{"formula": "CdHgSe2", "sg": "I-42d", "xc": "PBEsol", "ΔE_f [eV per atom]": -0.38}
{"formula": "Ba4Zr3O10", "sg": "I4/mmm", "case": "at 8 GPa", "xc": "GAM", "remark": "doubtful", "directionally averaged hole effective mass (harmonic mean) [m0]": 1.641}
{"formula": "Fe5In", "sg": "Cmmm", "xc": "PBEsol", "calculated bandgap [eV]": 0.00}
{"formula": "Ag3TlZrS4", "sg": "P-43m", "case": "(001) biaxial strain, ε = -0.5%", "xc": "SevenNet-l3i5 (machine-learned potential)", "average volume per atom [Å³/atom]": 28.4}
{"formula": "ZrMnCoSn", "sg": "F-43m", "xc": "BEEF-vdW", "average volume per atom [Å³/atom]": 15.5}
{"formula": "ScAgSe2", "sg": "P-3m1", "case": "(10-10) biaxial strain, ε = +2.25%", "xc": "AM05", "average volume per atom [Å³/atom]": 21.7}
{"formula": "VCrMo2C2N2", "sg": "P-3m1", "xc": "optPBE-vdW", "ΔE_f [eV per atom]": -0.42}
{"formula": "ScSnBr5", "sg": "Immm", "xc": "HSE06", "calculated smallest valence-to-conduction band gap at the same k-point [eV]": 3.236}
{"formula": "Sc2Zr2Se3S3", "sg": "Pm", "xc": "MACE-MPA-0 (machine-learned potential)", "ΔE_f [eV per atom]": -1.59}
{"formula": "HfS3 (hafnium trisulphide)", "sg": "P21/m", "case": "+0.5% strain applied along the [010] axis", "xc": "r2SCAN+D3(BJ)", "E(ε) − E(0) [meV atom⁻¹]": 0.228, "uniaxial stress σ (positive in tension) [GPa]": 0.802}
{"formula": "LiAg2F4", "sg": "Fd-3m", "xc": "r2SCAN+D3(BJ)", "DOS near E_F (about ±0.4 eV) [states/eV per atom]": 1.411}
{"formula": "Sr3NiNb2O9 (strontium nickel niobate)", "sg": "P-3m1", "xc": "HSE06", "net magnetization [Bohr magnetons per atom]": 0.13}
{"formula": "Hf2Ta3Si4", "sg": "P21/c", "xc": "r2SCAN+SOC", "calculated bandgap [eV]": 0.00}
{"formula": "Y6As2P3Te", "sg": "C2/m", "xc": "MACE-MPA-0 (machine-learned potential)", "ΔE_f [eV per atom]": -1.60}
{"formula": "CaCo2Sn2", "sg": "I4/mmm", "xc": "r2SCAN+rVV10", "average volume per atom [Å³/atom]": 19.5}
{"formula": "TaAgCu", "sg": "P4/nmm", "case": "-1% strain applied along the [100] axis", "xc": "optB88-vdW", "average volume per atom [Å³/atom]": 16.0}